Calculated properties

| Formula | Symmetry | Case | Functional | Mean transverse strain [%] |
|---|---|---|---|---|
| trigonal In$_{3}$NAs$_{2}$ | P3m1 | -3% uniaxial strain along [0001] | GGA-PBEsol | 0.983 |
| scheelite-type calcium wolframate | - | +2% uniaxial strain along [001] | r²SCAN | -0.419 |
| Hg2GeSiAs4 | I-4 | -2% uniaxial strain along [001] | r²SCAN | 0.726 |
| trigonal AlBP$_{2}$ | P3m1 | -1% uniaxial strain along [11-20] | r²SCAN | 0.165 |
| trigonal ordered GaP$_{0.5}$As$_{0.25}$Sb$_{0.25}$ | P3m1 | +1% uniaxial strain along [1-100] | r²SCAN | -0.224 |
| tetragonal Zr$_{2}$As | I4/mmm | -1% uniaxial strain along [001] | r²SCAN | 0.255 |
| tetragonal Sr$_{4}$Sb$_{2}$O | I4mm | +2% uniaxial strain along [001] | GGA-PBEsol | -0.418 |
| rhombohedral zinc silicon nitride | R-3m | +2.4% uniaxial strain along [0001] | GGA-PBEsol | -0.322 |
| hexagonal molybdenum dinitride | P6$_{3}$/mmc | -1.2% uniaxial strain along [11-20] | r²SCAN | 0.263 |
| rhombohedral strontium carbonate | R3m | -1% uniaxial strain along [1-100] | r²SCAN | 0.367 |
| CdI2-type zirconium(IV) telluride | - | +1% uniaxial strain along [11-20] | r2SCAN+D3(BJ) | -0.220 |
| 1T-titanium disulphide | - | +1% uniaxial strain along [11-20] | r2SCAN+D3(BJ) | -0.190 |